DFT results

rearranged bare C54-TiSi2(001) carrying 3.8 adsorbed I per nm², 1.57 nm² surface cell by r2SCAN+rVV10 (remark: a rebuilt layer, which a real surface needn't reach; from a provisional projection; r2SCAN+rVV10's magnetism here may be an artefact) → avg. ICOHP of intact Ti–Si/Ti–Ti back bonds, before modification, surface Ti binding 1 added I -1.92 eV, average ICOHP per intact back bond to Si or Ti on the modified surface, for surface Ti coordinated by 1 added I -1.70 eV